{"compound": "zinc-blende ZnSe", "space_group": "F-43m", "method": "AFQMC", "cohesive energy [eV/atom]": 2.866, "experimental value": "cohesive energy 125 kcal/mol"}
{"compound": "CuNaClI", "space_group": "P3m1, no. 156", "method": "AFQMC", "cohesive energy [eV/atom]": 3.010}